Compound & System & Theory & Remark & Binding energy (positive if bound) relative to 2 separate atoms of interstitial H 4.8 Å into the amorphous Hf0.5Zr0.5O2 (Fermi level at the VBM of Si) [eV] & Binding energy (positive if bound) relative to 2 separate atoms of interstitial H 4.8 Å into the amorphous Hf0.5Zr0.5O2 (Fermi level at mid-gap of Si) [eV] \\
\hline
O vacancy with added 2 H near the interface of Hf0.5Zr0.5O2/SiO2 on Si(001) & 0.1 Angstrom into the amorphous Hf0.5Zr0.5O2 layer from interface 2, the first SiO2–Hf0.5Zr0.5O2 interface & HSE06 & one site in one model; the defect moves or rebonds away from this site; includes a wider rearrangement of the stack; a lower state of another sort isn't counted; a lower structure may be missing; not checked against measurements & 0.40 & 1.06 \\